DFT results

CNH2 on Ni(111) by rev-vdW-DF2 => shortest bond from adsorbate C to surface Ni 1.85 Å, C-N bond length within the adsorbate 1.34 Å, N-H bond length within the adsorbate 1.02 Å